Computed values

MnCs3O4 (space group I-42m) | HSE (remark: doubtful: two programs disagree under PBEsol) | conduction-band effective mass 1.87 m₀
BiP (space group C2/m), under 0.5 GPa | GGA-PBEsol | density of electronic states g(E) within roughly 0.2 eV on either side of the Fermi level 0.315 states/eV per atom | mean Fermi speed 8.256 10⁵ m/s
RhCo7 (space group P-6m2), +1.2% biaxial strain in the (11-20) plane | r²SCAN | volume per atom 11.3 Å³ per atom
Mg2C (space group Fm-3m), -0.75% biaxial strain in the (001) plane | DD-r2SCANH | computed energy band gap 1.65 eV